rev-vdW-DF2 predicts that Ni(EtCp)2 adsorbed on Ni/Si-terminated NiSi(111) precovered with 7.8 Ni per nm² (surface cell area 1.54 nm²) (remark: an adsorbate's ring lies on the surface, and has nearly left its metal) has a shortest bond from adsorbate Ni to surface Si of 2.44 Å, a shortest bond from adsorbate Ni to surface Ni of 2.70 Å, a shortest bond from adsorbate C to surface Ni of 2.09 Å, a longest C-C bond length within the adsorbate of 1.53 Å and a longest Ni-C bond length within the adsorbate of 2.23 Å.